CH2CH2I on CO/Ir(111) at a precoverage of 7.8 CO/nm², 1.03 nm² cell; rev-vdW-DF2 (remark: the layer rearranges into a higher form than its reference, and a lower one may exist); Bader charge on the adsorbate (net): 0.25 e; change in surface work function after adsorption: -0.74 eV; upper end of the adsorbate's harmonic vibrational spectrum: 3082 cm⁻¹
amorphous In-Zn oxide (In:Zn = 5:1), O atom (bonded to 3 In and 1 Zn; 3.44 Å from the defect) at an O vacancy holding two H (charge 0; as two H on metals; the missing O was bonded to 3 In; nearest metals In at 2.0 Å, In at 2.3 Å, In at 2.5 Å, Zn at 2.9 Å and In at 3.4 Å); r²SCAN (remark: such values missed their lab check; a learned potential made the glass); ¹⁷O quadrupole coupling constant (C_Q): 2.51 MHz; asymmetry η_Q of the quadrupole coupling tensor: 0.46
subsurface F migration toward the (111) surface of Mo, 1.9 F atoms/nm², from its most stable site 2.15 to 4.3 Å deep to that up to 2.15 Å deep; rev-vdW-DF2 + harmonic transition-state theory (remark: not checked against measurements); lg(k/s⁻¹) at 200 °C: 9.3; lg(k/s⁻¹) at 300 °C: 10.0; lg(k/s⁻¹) at 400 °C: 10.4
reaction Ru(CH2CHCHCH2)(PhEt)* → Ru(CH2CHCHCH2)* + PhEt* on Ru(0001) precovered with 7.5 O per nm², 1.59 nm² cell, PhEt: ethylbenzene; rev-vdW-DF2 (remark: this method missed its lab check on clean surfaces' barriers; the saddle is mainly another motion than the bond's breaking); transition-state level on the energy profile, with the gas-phase reactant as zero: -2.37 eV; ΔΔE_TS (covered − clean, each vs. gas phase): 0.90 eV
SiH2Cl2 adsorbed on graphite(0001), coverage 0.77 per nm², intact; r2SCAN+rVV10; Bader charge on the adsorbate (net, positive for electron loss): 0.00 e; Φ(with adsorbate) − Φ(without adsorbate): -0.07 eV
thermal ALD of CuAl2 on Al-terminated θ-CuAl2(001) from Cu(acac)2, then AlCl3, then H2, doses: 10 Pa for 2 s then 100 Pa for 10 s then 100 Pa for 10 s, with 5 s purges, acac: acetylacetonate; a mean-field microkinetic model on optB88-vdW//rev-vdW-DF2 (worse than guessing on published processes) (remark: this model missed its lab check; the precursor already loosens a ligand as it lands; the model has no sink for the precursor's carbon, so any that stays limits growth; saturation is unsure, as dense layers rebuild the surface; no growth of CuAl2, with solid Al2O3 favoured; that may be false, as this functional puts deposition too far uphill; not yet steady); net Al atom uptake per ALD cycle at 100 °C: -0.0086 atoms/nm²; net Cu atom uptake per ALD cycle at 100 °C: 0.016 atoms/nm²
4H-SiC, Al_Si-Be_Si associate, 4H polytype, charge 0, spin 1/2, on the hexagonal site of Si and the quasi-cubic site of Si, about Cs symmetry, nucleus: Si with 4 C at 1.87 to 1.90 Å, 1.87 Å from the atom with the most spin, mean of 2 alike, the higher in isotropic coupling's size of 2 such; r2SCAN on HSE06 geometries (remark: the ground state is unsure; may be spin-contaminated; the isotropic part lacks core polarization); isotropic HFCC of ²⁹Si: 15.4 MHz; axial component b of the ²⁹Si hyperfine tensor (A∥ = a + 2b): 0.45 MHz
excess Zn atom in non-crystalline Y2O3, charge +1, Fermi level at mid-gap, mean over cells' lowest sites; HSE06 on r2SCAN geometries (remark: not checked against measurements; a learned potential made the glass; the glass settled further in some cells); E_sol vs. isolated Zn atom: -1.23 eV